When an O atom (bonded to 1 In and 2 Ga; 2.64 Å from the defect) at an O vacancy holding two H (charge +2; as one H on metal and a hydroxyl; the missing O was bonded to 2 In, 1 Ga and 1 Zn; nearest metals Ga at 1.9 Å, In at 2.2 Å, In at 2.6 Å, Zn at 2.6 Å and Zn at 3.5 Å) in amorphous InGaZnO4 of low density (4.75 g/cm³) is calculated with r2SCAN (remark: not checked against measurements; a learned potential made the glass; without the cell's charged background, about 0.2 eV higher per unit of positive charge; with the core hole its sign may differ), the O 1s binding energy shift without final-state effects, relative to the O average in the defect-free film is 0.22 eV and the initial-state O 1s core-level binding energy shift relative to the same atom in the defect-free structure is 0.23 eV.